First-principles data

1. intermetallic Ti₃IrCo₂ (#164), uniaxially strained by +3% along [1-100]: PBEsol total magnetic moment per atom 0.35 μ_B/atom
2. intermetallic Fe₇Ga (#139): HSE06 total magnetic moment per atom 2.51 μ_B/atom
3. bismuth vanadium fluoride BiVF₆ (#148): r2SCAN (remark: doubtful: it relaxed to a cell whose proportions differ from the given one's by over 8%) total magnetic moment per atom 0.25 μ_B/atom
4. intermetallic LaMnAl₆ (#123), ferromagnetic (110) planes stacked antiferromagnetically: MS-B86bl total magnetic moment per atom 0.00 μ_B/atom
5. magnesium vanadium gallium oxide MgVGaO₄ (#74): PBEsol total magnetic moment per atom 0.28 μ_B/atom
6. intermetallic TaNb₂Co₈Al (#160), uniaxially strained by -0.5% along [0001]: PBEsol (remark: doubtful) total magnetic moment per atom 0.00 μ_B/atom
7. Cl1 Gd1 La2 O4 (#123): SOGGA total magnetic moment per atom 0.88 μ_B/atom
8. V2Cr2Al5 (Immm), -1% biaxial strain in the (001) plane: optPBE-vdW total magnetic moment per atom 0.19 μ_B/atom